Computed values

We ran DFT (LDA) on the (110) surface of 3C-SiC (F-43m) (15.5 Å film, hydrogen-capped) and found that its ionisation energy is 5.18 eV.